Computed values

We ran RPA@r2SCAN on 3C-GeC and found that its energy of mixing from Ge and C in the Fd-3m structure is 261.1 meV/atom.
When GeC₇ in P4̄3m is calculated with HSE12+SOC (remark: doubtful: it includes the strain energy of another functional's geometry), the energy of mixing from Ge and C in the Fd-3m structure is 744.6 meV/atom.